First-principles data

Q: What does PBEsol at r2SCAN's lattice give for the N-Mg pair (N(O)–Mg(Sc)) in C-type scandia (charge state +2, C1 symmetry)?
A: The bond length r(N–O) in the defect centre is 1.268 angstrom and the average distance between the defect Mg atom and 4 neighboring O atoms is 2.020 angstrom.

Q: What does r²SCAN give for a Zn atom (bonded to 5 O; 3.06 Å from the defect) at an O vacancy holding one H (charge +1; as H on metal; the missing O was bonded to 1 In and 2 Zn; nearest metals Zn at 2.0 Å, In at 2.1 Å, Zn at 2.3 Å, Ga at 2.8 Å and Ga at 3.0 Å) in InGaZnO₄ in the amorphous state (remark: not checked against measurements; a learned potential made the glass; without the cell's charged background, about 0.2 eV higher per unit of positive charge; with the core hole its sign may differ)?
A: The initial-state Zn 1s core-level binding energy shift relative to the Zn average in the defect-free film is 0.08 eV and the initial-state ΔBE(Zn 1s) vs. the same atom without the defect is 0.04 eV.

Q: What does optB88-vdW//rev-vdW-DF2 give for the reaction Ru(acac)2(CO)2(g) + 25/2 O2(g) → Ru(s) + 12 CO2(g) + 7 H2O(g) (acac: acetylacetonate) (remark: this method missed its lab check, putting depositions too far uphill)?
A: The reaction energy (electronic) is -50.94 eV, the reaction free energy at 200 °C with each gas at 1 bar is -54.11 eV, the reaction free energy at 300 °C with each gas at 1 bar is -54.80 eV and the reaction free energy at 400 °C with each gas at 1 bar is -55.49 eV.

Q: What does scalar-relativistic r2SCAN give for an isolated Co⁰–Sn⁰ atom pair (lowest state identified, spin-unrestricted SCF)?
A: The spin-squared expectation value ⟨S²⟩ at 2.2 Å is 1.70.

Q: What does r2SCAN on HSE06 geometries give for interstitial Ti in gallium(III) nitride (GaN) (charge +3, spin 1/2, about Cs symmetry, nucleus: Ga with 4 N at 1.84 to 2.04 Å and 1 Ti at 2.51 Å, 2.51 Å from the atom with the most spin, mean of 2 alike) (remark: the isotropic part lacks core polarization; in a test radical the isotropic part was over 25% off the all-electron value)?
A: The gallium-69 contact hyperfine constant is -14.3 MHz and the b(⁶⁹Ga) (axial hf term, A∥ = a + 2b) is 1.48 MHz.

Task: estimate the GGA-PBEsol result for a 4-atom Rh cluster on Ir(111) (lowest form found, unreacted with the surface) (remark: the same calculation in r2SCAN+rVV10 missed its lab check; a larger cell may hold a lower, longer shape).
Answer: energy gain per atom on clustering of isolated adatoms (positive if clustering is favorable) 0.51 eV, E_detach (one atom to an isolated adatom) 0.77 eV, E/atom above the bulk metal 0.89 eV, average binding energy per atom of the supported cluster, free-atom reference (positive = bound) 5.78 eV and reaction energy for dissociation into adsorbed fragments of 2 and 2 atoms 1.07 eV

Task: estimate the rev-vdW-DF2 result for Ni(acac)2 adsorbed on Al/Ni-terminated NiAl(110) (acac: acetylacetonate) (remark: this method missed its lab check).
Answer: energy of adsorption (negative = exothermic) -1.77 eV and reaction energy to form it from solid nickel and gaseous CH₄, H₂O and H₂ 9.38 eV

Q: What does PBE0-D3(BJ) give for the gas-phase reaction Si(OMe)3(dmae) → Si(OMe)3 + dmae (dmae: 2-dimethylaminoethoxo)?
A: The Si-O bond length to the leaving ligand in the reactant is 1.628 angstrom, the Si-N bond length to the leaving ligand in the reactant is 3.115 angstrom, the total Wiberg-Mayer bond order to the leaving ligand is 0.80, the relaxed force constant of the bond that breaks is 480 N/m, the Bader fragment charge of the leaving ligand before dissociation is -0.81 e and the vertical electronic dissociation energy (unrelaxed fragments) is 526 kJ mol⁻¹.

Task: estimate the transition-state theory on rev-vdW-DF2//r2SCAN+rVV10 result for bis(ethylcyclopentadienyl)ruthenium adsorbed on amorphous TiO₂ with 4.1 OH per 100 Å² of surface (simulation cell cross-section 1.46 nm²) (remark: not checked against measurements; one patch of a glass that a learned potential made).
Answer: Arrhenius parameter E_a of molecular desorption at 250 °C 0.98 eV, decadic logarithm of the molecular desorption rate constant in s⁻¹ at 150 °C 5.8, decadic logarithm of the molecular desorption rate constant in s⁻¹ at 250 °C 8.1, decadic logarithm of the molecular desorption rate constant in s⁻¹ at 350 °C 9.6 and decadic logarithm of the molecular desorption rate constant in s⁻¹ at 450 °C 10.7

Q: What does collision theory for hard spheres 5 Å across give for the gas-phase ligand exchange Rh(Me-amd)(CO)2 + AlH3 → RhH(CO)2 + AlH2(Me-amd) (Me-amd: N,N'-dimethylacetamidinate) (remark: not checked against measurements; no saddle was found, and the real rate may be far lower; one step's saddle wasn't found in DFT; the pair may be trapped as a complex)?
A: The log10 k_∞ at 100 °C (upper limit, k_∞ in cm³ molecule⁻¹ s⁻¹) is -9.4, the log10 k_∞ at 200 °C (upper limit, k_∞ in cm³ molecule⁻¹ s⁻¹) is -9.3, the log10 k_∞ at 300 °C (upper limit, k_∞ in cm³ molecule⁻¹ s⁻¹) is -9.3 and the log10 k_∞ at 400 °C (upper limit, k_∞ in cm³ molecule⁻¹ s⁻¹) is -9.2.

Q: What does HSE06 on r2SCAN geometries give for an O atom (bonded to 4 In; 3.08 Å from the defect) at interstitial H (charge -1; as H on metal; nearest metals In at 2.0 Å, In at 2.0 Å, Zn at 2.8 Å, In at 2.9 Å and In at 3.8 Å) in a-In-Zn-O (cation ratio In:Zn = 1:1) (remark: such values missed their lab check; a learned potential made the glass; usually not the lowest form at this charge)?
A: The C_Q (e²qQ/h) of ¹⁷O is 1.15 MHz.

Q: What does HSE06 + Boltzmann transport with a constant mean free path give for Pd₅La (space group P6/mmm) (r²SCAN geometry) (remark: the same calculation in r2SCAN missed its lab check)?
A: The ordinary R_H (B ∥ a, B → 0, 295 K) is 1.20 ×10⁻¹⁰ m³/C, the normal Hall coefficient at 295 K in a weak magnetic field parallel to c (negative for n-type conduction) is 2.31 ×10⁻¹⁰ m³/C and the directional mean of the ordinary Hall coefficient for ω_cτ ≪ 1 at 295 K (R_H < 0 for electrons) is 1.57 ×10⁻¹⁰ m³/C.

Q: What does GGA-PBEsol give for 2D GeSe (monolayer, SnS prototype) (uniaxial strain ε = -2% (zigzag), other in-plane axis fixed, optimized from a polar initial guess) (remark: not checked against measurements)?
A: The σ_AC (2D stress along armchair, positive for tension) is -0.53 N/m and the 2D membrane stress in the zigzag (ZZ) direction (+ tensile, − compressive) is -1.25 N/m.

Q: What does HSE06-D3(BJ)//r2SCAN+rVV10 with a ωB97M-V cluster correction give for the etch step (*O)SiF3 + MeOH(g) → *OH + SiF3(OCH3)(g) (MeOH breaking the last Si-O back bond; once the site has reacted with 1 HF) on α-quartz SiO2(0001) with 9.7 geminal silanols per nm² (1.44 nm² cell) (remark: r2SCAN+rVV10 missed its lab check on barriers)?
A: The activation energy E_a with respect to the adsorbed reactant state is 1.34 eV, the E_TS (relative to separated reactants) is 0.68 eV, the E_a,rev (from adsorbed products) is 0.69 eV and the overall energy barrier (largest increase from any state to a subsequent one, including desorption) is 1.34 eV.

Q: What does r²SCAN give for a Zn atom (bonded to 4 O; 3.73 Å from the defect) at an O vacancy holding one H (charge +1; as H on metal; the missing O was bonded to 2 In, 1 Ga and 1 Zn; nearest metals In at 2.0 Å, In at 2.2 Å, Zn at 2.5 Å, Ga at 2.8 Å and Zn at 3.6 Å) in amorphous mixed oxide of indium, gallium and zinc in the atomic proportions 5:1:3 (remark: such values missed their lab check; a learned potential made the glass; the structure isn't a minimum in HSE06)?
A: The ⁶⁷Zn quadrupole coupling constant (C_Q) is 17.9 MHz and the electric-field-gradient (EFG) asymmetry η is 0.87.

Task: estimate the r2SCAN+rVV10 result for a bulk Hf₀.₅Zr₀.₅O₂ crystal with the polar Pca2_1 structure (ordered alloy, at +1% biaxial strain in its (001) plane) (remark: not checked against measurements).
Answer: computed band gap E_g 4.6 eV

Q: What does B3LYP-D4/C-PCM with 12 explicit outer waters give for the aqueous species FeCl₄²⁻ (tetrahedral, quintet)?
A: The mean length of the Fe–Cl bonds is 2.357 angstrom, the n_HB donated to outer-shell waters is 0.00 and the number of hydrogen bonds accepted from outer-sphere water molecules is 10.

Task: estimate the CCSD(T) with measured sublimation enthalpies and rev-vdW-DF2's formation energy of the solid result for the reaction 3 MoH2Cp2(g) + SiH4(g) → Mo3Si(s) + 6 CpH(g) + 2 H2(g).
Answer: reaction enthalpy at 298 K -1.69 eV

Q: What does HSE06 (partly with r2SCAN force constants) + T-matrix and Boltzmann transport give for a substitutional Mo dopant in silicon (Si) (defect conc. 1E20/cm³, zero charge, 2 unpaired e⁻) (remark: the same calculation in r2SCAN missed its lab check; leaves out scattering by the defect's spin or reorientation; from a small supercell, whose images affect the defect strongly)?
A: The phononic thermal conductivity k_ph at 200 K is 105 W/m·K, the phononic thermal conductivity k_ph at 400 K is 59.3 W/m·K and the phononic thermal conductivity k_ph at 600 K is 42.6 W/m·K.

Task: estimate the PBE0-D3(BJ)//ωB97X-D3(BJ) result for the gas-phase dissociative ionization e⁻ + Ge(OMe)4 → Ge(OMe)3⁺ + OCH3 + 2 e⁻ (remark: not checked against measurements).
Answer: thermodynamic threshold (T = 0 K) 10.74 eV

Q: What does binary-encounter-Bethe (BEB) theory on Hartree-Fock orbitals with an ωB97M-V threshold give for gaseous CuCp(py) (name: (cyclopentadienyl)(pyridine)copper) (remark: not checked against measurements; its ionization threshold is unsure; Hartree-Fock's electronic state may differ from DFT's)?
A: The 50 eV total electron ionisation (EI) cross-section is 23.9 Å², the 70 eV total electron ionisation (EI) cross-section is 25.7 Å², the 100 eV total electron ionisation (EI) cross-section is 25.6 Å², the 200 eV total electron ionisation (EI) cross-section is 21.3 Å², the 500 eV total electron ionisation (EI) cross-section is 13.1 Å² and the 1000 eV total electron ionisation (EI) cross-section is 8.18 Å².

Task: estimate the r2SCAN on r2SCAN+rVV10 geometries result for an O atom (in H3O4Ru; bonded to H and Ru, and to Si of the surface; O-Ru 2.25 Å, O-surface Si 1.70 Å) of reacted RuO4 (split into ORu (on C and Si) and 3 × OH (with H from the slab, on Si)) on 4H-SiC(0001) with a full monolayer of hydrogen atop the surface silicon atoms (surface coverage 1.02 nm⁻²) (remark: other products may be lower).
Answer: ground-state q_Bader(O) -1.41 e, Bader charge of O with the core hole (hole charge included) -1.04 e and adsorbate Bader electron gain in the core-hole state (overstates charge transfer) 0.22

Task: estimate the r2SCAN-D4/SMD//B3LYP-D4 with 12 explicit outer waters result for the aqueous equilibrium [NbF5(OH)]⁻ + HF ⇌ [NbF6(H2O)]⁻ (remark: not checked against measurements, and ωB97M-V/SMD's mean absolute error on binding constants is 1.8 log units).
Answer: common logarithm of the reaction equilibrium constant at 25 °C -0.5

Q: What does HSE06-D3(BJ)//r2SCAN+rVV10 with a ωB97M-V cluster correction give for the etch step (*Ge)(*GeH)2GeH + H2O(g) + NH3(g) → (*Ge)(*GeH)2Ge(OH) + H2(g) + NH3(g) (H2O replacing H, with NH3 as the proton's relay) on Ge(110) with a monolayer of H (one on each outermost Ge atom) (supercell cross-section 1.36 nm²) (remark: r2SCAN+rVV10 missed its lab check on barriers)?
A: The activation energy E_a with respect to the adsorbed reactant state is 1.83 eV, the E_TS (relative to separated reactants) is 1.27 eV and the E_a,rev (from adsorbed products) is 1.55 eV.